Computed values

We ran DFT-LDA on Pb2HfTiO6 (lead hafnium titanium oxide) (space group P4mm) (remark: doubtful) and found that its mean distance from the Hf site to its 5 nearest neighbours is 2.008 Å.